Calculated properties

AuMgLaSi₂ (#119) by r²SCAN => imaginary part of the dielectric constant due to interband transitions at 3 eV 17, imaginary part of the dielectric constant due to interband transitions at 5 eV 7.9
ZnCaSi₂ (#63) by r²SCAN => imaginary part of the dielectric constant due to interband transitions at 0.5 eV 41, imaginary part of the dielectric constant due to interband transitions at 0.75 eV 27, imaginary part of the dielectric constant due to interband transitions at 1 eV 20, imaginary part of the dielectric constant due to interband transitions at 1.25 eV 15, imaginary part of the dielectric constant due to interband transitions at 1.5 eV 15, imaginary part of the dielectric constant due to interband transitions at 2 eV 17
ScLa₂S₃ (#164) by r²SCAN => imaginary part of the dielectric constant due to interband transitions at 0.5 eV 42, imaginary part of the dielectric constant due to interband transitions at 0.75 eV 9.2, imaginary part of the dielectric constant due to interband transitions at 1 eV 4.0, imaginary part of the dielectric constant due to interband transitions at 1.25 eV 2.7, imaginary part of the dielectric constant due to interband transitions at 1.5 eV 2.5, imaginary part of the dielectric constant due to interband transitions at 2 eV 2.2
SnIn₃La₄ (#139) by r²SCAN => imaginary part of the dielectric constant due to interband transitions at 0.5 eV 37, imaginary part of the dielectric constant due to interband transitions at 0.75 eV 42, imaginary part of the dielectric constant due to interband transitions at 1 eV 50, imaginary part of the dielectric constant due to interband transitions at 1.25 eV 37, imaginary part of the dielectric constant due to interband transitions at 1.5 eV 31, imaginary part of the dielectric constant due to interband transitions at 2 eV 19
MgZn2-type Tc₂Dy by r²SCAN => imaginary part of the dielectric constant due to interband transitions at 0.5 eV 107, imaginary part of the dielectric constant due to interband transitions at 0.75 eV 89, imaginary part of the dielectric constant due to interband transitions at 1 eV 66, imaginary part of the dielectric constant due to interband transitions at 1.25 eV 50, imaginary part of the dielectric constant due to interband transitions at 1.5 eV 42, imaginary part of the dielectric constant due to interband transitions at 2 eV 29
PtPd₂Se₄ (#74) by r²SCAN => imaginary part of the dielectric constant due to interband transitions at 0.5 eV 22, imaginary part of the dielectric constant due to interband transitions at 0.75 eV 32, imaginary part of the dielectric constant due to interband transitions at 1 eV 33, imaginary part of the dielectric constant due to interband transitions at 1.25 eV 28, imaginary part of the dielectric constant due to interband transitions at 1.5 eV 30, imaginary part of the dielectric constant due to interband transitions at 2 eV 21
In₂₀Ni₁₁Y₄ (#12) by r²SCAN => imaginary part of the dielectric constant due to interband transitions at 3 eV 18, imaginary part of the dielectric constant due to interband transitions at 5 eV 8.5
Al₃RhY (#62) by r²SCAN => imaginary part of the dielectric constant due to interband transitions at 0.5 eV 64, imaginary part of the dielectric constant due to interband transitions at 0.75 eV 54, imaginary part of the dielectric constant due to interband transitions at 1 eV 39, imaginary part of the dielectric constant due to interband transitions at 1.25 eV 25, imaginary part of the dielectric constant due to interband transitions at 1.5 eV 19, imaginary part of the dielectric constant due to interband transitions at 2 eV 12